First-principles data

Calculations on HfGeSb2Te6 (Cm, no. 8) (gap: G0W0, wavelength: 1064, thickness: 500) with r2SCAN+rVV10 with independent particles and G0W0's gap, where absorption reaches 1 per μm (remark: by direct transitions alone, 0.20 eV above the indirect gap) yield a photon energy at which the absorption coefficient reaches 1 μm⁻¹ of 0.96 eV. Calculations on Li2CuNbS4 (P31, no. 144) with r2SCAN with independent particles and HSE06's gap, where absorption reaches 1 per μm (remark: by direct transitions alone, 0.20 eV above the indirect gap) yield a photon energy at which the absorption coefficient reaches 1 μm⁻¹ of 3.24 eV.